First-principles data

We ran DFT-r2SCAN on tetragonal HfY2P3 (I4/mmm) and found that its electronic density of states near the Fermi level (within about 0.2 eV) is 0.233 states/eV per atom, its direction-averaged ω_p is 4.528 eV, its ħω_p,ab is 4.523 eV, its free-carrier plasma energy in the c direction is 4.539 eV, its direction-averaged ρλ is 20.15 10⁻¹⁶ Ω m² and its ρ_0λ within the basal plane is 19.99 10⁻¹⁶ Ω m².
We ran DFT-HSE06 on tetragonal GaCu6Hf (P4/mmm) (fixed HfRh6Ga cell) and found that its electronic density of states near the Fermi level (within about 0.2 eV) is 0.395 states/eV per atom.
We ran DFT-r2SCAN on Ta3ZrW2 (P4/mmm) (+1% uniaxial strain along [001]) and found that its electronic density of states near the Fermi level (within about 0.2 eV) is 0.928 states/eV per atom, its strain energy per atom is 0.993 meV atom⁻¹ and its uniaxial stress (tension positive) is 1.940 GPa.
We ran M11-L on V3Re (Fm-3m) and found that its electronic density of states near the Fermi level (within about 0.2 eV) is 1.056 states/eV per atom and its avg. Fermi velocity v_F is 4.073 10⁵ m/s.
We ran r2SCAN+D4 on tetragonal InBSb2 (P-4m2) (ε = +2% along [100], all other strain components zero) and found that its electronic density of states near the Fermi level (within about 0.2 eV) is 0.085 states/eV per atom, its strain energy per atom is 3.377 meV atom⁻¹ and its uniaxial stress (tension positive) is 2.019 GPa.
When tetragonal YAsTe (P4/nmm) (under an applied pressure of 3 GPa) is calculated with DFT-PBEsol, the electronic density of states near the Fermi level (within about 0.2 eV) is 0.343 states/eV per atom.
We ran DFT-PBEsol on rhombohedral CaSrBr2 (R-3m) (-1.5% uniaxial strain parallel to [1-100]) and found that its electronic density of states near the Fermi level (within about 0.2 eV) is 0.610 states/eV per atom, its avg. Fermi velocity v_F is 3.373 10⁵ m/s, its strain energy per atom is 0.474 meV atom⁻¹ and its uniaxial stress (tension positive) is -0.265 GPa.
When orthorhombic Al4CuNbTi2 (Pmmm) is calculated with TM, the electronic density of states near the Fermi level (within about 0.2 eV) is 0.496 states/eV per atom.
When tetragonal InWHf2 (P4/mmm) is calculated with optB88-vdW, the electronic density of states near the Fermi level (within about 0.2 eV) is 0.528 states/eV per atom and the avg. Fermi velocity v_F is 4.466 10⁵ m/s.
We ran DFT-HSE06 on orthorhombic AlGa2AsP4 (Amm2) and found that its electronic density of states near the Fermi level (within about 0.2 eV) is 0.161 states/eV per atom.
We ran DFT-r2SCAN on Y2GaAl (P4/mmm) and found that its electronic density of states near the Fermi level (within about 0.2 eV) is 0.359 states/eV per atom, its avg. Fermi velocity v_F is 5.452 10⁵ m/s, its direction-averaged ω_p is 4.070 eV, its ħω_p,ab is 4.078 eV, its free-carrier plasma energy in the c direction is 4.054 eV and its direction-averaged ρλ is 20.60 10⁻¹⁶ Ω m².
We ran HISS on rhombohedral Cd5Se4Te (R-3m) and found that its electronic density of states near the Fermi level (within about 0.2 eV) is 0.071 states/eV per atom.
As measured, unstrained FeGe (hexagonal, P6/mmm) has an ordered moment of 1.67 μB (for Fe, 4.2 K). When hexagonal iron monogermanide (P6/mmm) (+1.5% biaxial strain parallel to (10-10)) is calculated with LAK, the electronic density of states near the Fermi level (within about 0.2 eV) is 0.468 states/eV per atom, the degree of spin polarisation around E_F is -6.17 % and the largest on-site spin moment is 2.634 μB.
When cubic Ni4CdSc (F-43m) (+2% uniaxial strain parallel to [001]) is calculated with DFT-PBEsol, the electronic density of states near the Fermi level (within about 0.2 eV) is 0.697 states/eV per atom, the strain energy per atom is 2.724 meV atom⁻¹ and the uniaxial stress (tension positive) is 3.339 GPa.
In the lab, unstrained Ag (Fm-3m) shows a plasma energy of 9.2 eV (Drude plasma energy). When elemental silver ((110) in-plane biaxial strain of +1.5%, no out-of-plane cell relaxation) is calculated with DFT-PBEsol, the electronic density of states near the Fermi level (within about 0.2 eV) is 0.268 states/eV per atom, the avg. Fermi velocity v_F is 14.04 10⁵ m/s, the direction-averaged ω_p is 9.094 eV, the direction-averaged ρλ is 8.500 10⁻¹⁶ Ω m², the strain energy per atom is 5.803 meV atom⁻¹ and the mean in-plane stress σ_∥ (positive = tensile) is 3.633 GPa.
When TiTaCr4 (F-43m) (+1% biaxial strain in the (110) plane) is calculated with SCAN+rVV10, the electronic density of states near the Fermi level (within about 0.2 eV) is 0.577 states/eV per atom, the strain energy per atom is 2.898 meV atom⁻¹ and the mean in-plane stress σ_∥ (positive = tensile) is 3.406 GPa.